La2In3Sn3 (space group Pmmm) was studied in r²SCAN, where its lightness (L*) equals 87, its CIELAB a* equals 0.00, its yellowness (b*) equals 5 and its CIELAB chroma C* equals 5.
Au2Ni3La (space group P6/mmm) was studied in r²SCAN, where its lightness (L*) equals 80, its CIELAB a* equals 1, its yellowness (b*) equals 5 and its CIELAB chroma C* equals 5.
AlIr3Y3 (space group Cmcm) was studied in r²SCAN, where its lightness (L*) equals 76, its CIELAB a* equals 4, its yellowness (b*) equals 5 and its CIELAB chroma C* equals 7.
Cu2Pt2Ti (space group C2/m) was studied in r²SCAN, where its lightness (L*) equals 80, its CIELAB a* equals -2, its yellowness (b*) equals 2 and its CIELAB chroma C* equals 2.
InZn2 (space group P63/mmc) was studied in r²SCAN, where its lightness (L*) equals 94, its CIELAB a* equals 1, its yellowness (b*) equals -1 and its CIELAB chroma C* equals 1.
Within r²SCAN, InLa3 (space group I4/mmm) is found to have a lightness (L*) of 85, a CIELAB a* of 0.00, a yellowness (b*) of 0.00 and a CIELAB chroma C* of 0.00.
Within r²SCAN+rVV10, RhTe5 (space group Cmmm) is found to have a lightness (L*) of 87, a CIELAB a* of -2, a yellowness (b*) of 3 and a CIELAB chroma C* of 3.
Al3AgSc4 (space group I4/mmm) was studied in r²SCAN, where its lightness (L*) equals 78, its CIELAB a* equals 2, its yellowness (b*) equals 3 and its CIELAB chroma C* equals 4.